DFT results

## monoclinic Br4 In2 Rb1 Tl1 in No. 10
r2SCAN+rVV10 shifted to the HSE06 gap results
computed energy difference ΔE (absorption onset minus band gap): 0.08 eV
photon energy hν at the 10 per micron onset of direct absorption: 3.40 eV
α at 589 nm (direct transitions only): 0.00 per μm
ideal solar conversion efficiency of a 0.5 micron thick PV cell without phonon-assisted absorption: 10.4 %

## monoclinic Cu1 Na3 S6 Ti2 in No. 12
r2SCAN shifted to the HSE06 gap results
computed energy difference ΔE (absorption onset minus band gap): 0.06 eV
photon energy hν at the 10 per micron onset of direct absorption: 1.27 eV
α at 589 nm (direct transitions only): 15 per μm
ideal solar conversion efficiency of a 0.5 micron thick PV cell without phonon-assisted absorption: 31.5 %

## In2PuO6 in P42/mnm
r2SCAN shifted to the HSE06 gap results
computed energy difference ΔE (absorption onset minus band gap): 0.08 eV
photon energy hν at the 10 per micron onset of direct absorption: 3.56 eV
α at 589 nm (direct transitions only): 0.00 per μm
ideal solar conversion efficiency of a 0.5 micron thick PV cell without phonon-assisted absorption: 11.0 %

## rhombohedral I1 In1 Pb1 Se1 in No. 160
r2SCAN+rVV10 shifted to the HSE06 gap results
computed energy difference ΔE (absorption onset minus band gap): 0.74 eV
photon energy hν at the 10 per micron onset of direct absorption: 2.00 eV
α at 589 nm (direct transitions only): 12 per μm
ideal solar conversion efficiency of a 0.5 micron thick PV cell without phonon-assisted absorption: 15.3 %

## triclinic Cl8 In2 Sn1 U1 in No. 2
r2SCAN+rVV10 shifted to the HSE06 gap results
computed energy difference ΔE (absorption onset minus band gap): 0.11 eV
photon energy hν at the 10 per micron onset of direct absorption: 4.54 eV
α at 589 nm (direct transitions only): 0.00 per μm
ideal solar conversion efficiency of a 0.5 micron thick PV cell without phonon-assisted absorption: 8.1 %

## C8H16N4S2 in P-1
r2SCAN+rVV10 shifted to the HSE06 gap results
computed energy difference ΔE (absorption onset minus band gap): 0.14 eV
photon energy hν at the 10 per micron onset of direct absorption: 3.89 eV
α at 589 nm (direct transitions only): 0.00 per μm
ideal solar conversion efficiency of a 0.5 micron thick PV cell without phonon-assisted absorption: 6.9 %

## orthorhombic Sc2 Te3 in No. 43
r2SCAN+rVV10 shifted to the HSE06 gap results
computed energy difference ΔE (absorption onset minus band gap): 0.02 eV
photon energy hν at the 10 per micron onset of direct absorption: 1.28 eV
α at 589 nm (direct transitions only): 20 per μm
ideal solar conversion efficiency of a 0.5 micron thick PV cell without phonon-assisted absorption: 30.3 %

## tetragonal Ce1 Rb1 Te4 in No. 125
r2SCAN+rVV10 shifted to the HSE06 gap results
computed energy difference ΔE (absorption onset minus band gap): 0.24 eV
photon energy hν at the 10 per micron onset of direct absorption: 2.09 eV
α at 589 nm (direct transitions only): 11 per μm
ideal solar conversion efficiency of a 0.5 micron thick PV cell without phonon-assisted absorption: 24.1 %

## NaTl5I6 in C2/m
r2SCAN shifted to the HSE06 gap + spin-orbit coupling results
computed energy difference ΔE (absorption onset minus band gap): 0.10 eV
photon energy hν at the 10 per micron onset of direct absorption: 3.04 eV
α at 589 nm (direct transitions only): 0.00 per μm
ideal solar conversion efficiency of a 0.5 micron thick PV cell without phonon-assisted absorption: 9.5 %

## orthorhombic Fe1 O4 Si1 Zn1 in No. 63
r2SCAN+U shifted to the HSE06 gap results
computed energy difference ΔE (absorption onset minus band gap): 2.27 eV
photon energy hν at the 10 per micron onset of direct absorption: 5.47 eV
α at 589 nm (direct transitions only): 0.00 per μm
ideal solar conversion efficiency of a 0.5 micron thick PV cell without phonon-assisted absorption: 0.3 %

## hexagonal In1 Mn1 O3 in No. 194
r2SCAN+U shifted to the HSE06 gap results
computed energy difference ΔE (absorption onset minus band gap): 0.25 eV
photon energy hν at the 10 per micron onset of direct absorption: 2.48 eV
α at 589 nm (direct transitions only): 0.00 per μm
ideal solar conversion efficiency of a 0.5 micron thick PV cell without phonon-assisted absorption: 14.8 %

## orthorhombic Ca1 Cu1 Ho1 S1 Se2 in No. 63
r2SCAN shifted to the HSE06 gap results
remark: 4f levels left out
computed energy difference ΔE (absorption onset minus band gap): 0.76 eV
photon energy hν at the 10 per micron onset of direct absorption: 3.55 eV
α at 589 nm (direct transitions only): 0.00 per μm
ideal solar conversion efficiency of a 0.5 micron thick PV cell without phonon-assisted absorption: 8.8 %